crystal	case	theory	remark	per-cell infrared absorption intensity for light polarized normal to the surface [km/mol]
SiO2(101) (α-cristobalite, 4.9 single silanols/nm²)	band of the rock of CH3 bonded to Si (the lower in wavenumber of 2 such; one mode per cell) at the reacting site after the step O-H* + SiMe3(NEt2) → O-SiMe2(NEt2)* + CH4, slab model with a cell area of 1.6 nm²	rev-vdW-DF2	not checked against measurements; the product may have lower forms	1.2